Calculated properties

hexagonal vanadium aluminium carbide (P6_3/mmc, No. 194), vacancy-assisted Y migration, on the Al sublattice, in a pair with one Al vacancy / RPBE on r2SCAN geometries (remark: not checked against measurements; an upper bound; activation energies built on it missed their lab check) / migration barrier (within the (001) plane) 0.70 eV / top of the highest hop in which the guest moves (above the lowest guest-vacancy pair) 0.20 eV
monoclinic Al7BN8 (Cm, No. 8), Gd replacing Al, chemically ordered alloy, 4b site, 4 N neighbors, mean bond length 1.90 Å / DFT-r2SCAN (remark: this charge state isn't settled) / distance from the Gd atom to its nearest neighbour, N (charge +3) 2.15 Å / displacement of the Gd atom from the lattice site (charge +3) 0.91 Å
cubic boron monoarsenide (F-43m, No. 216), Li_i at the As-terminated core of the 90° Shockley partial, Burgers vector 1/6⟨112⟩, line along ⟨110⟩, glide plane (111), core structure: glide set, with the double-period reconstruction, one defect per 13.5 Å of line / HSE06 on r2SCAN geometries (remark: the same calculation in r2SCAN missed its lab check in Si; includes the potential of a charged line, which depends on the cell; an electronic state is unsure) / binding energy to the dislocation (positive if they attract, Fermi level 0.13 eV above the valence band) -0.10 eV / binding energy to the dislocation (positive if they attract, Fermi level 0.89 eV above the valence band) 1.15 eV
CO loss from Rh(CH2CHCH2)(CO)2* to give Rh(CH2CHCH2)(CO)* and CO* on Rh(211) with a pre-existing adlayer of 7.5 CO per nm², supercell area of 1.07 nm² / rev-vdW-DF2 (remark: this method missed its lab check on clean surfaces' barriers) / energy of the transition state relative to the gas-phase reactant -2.18 eV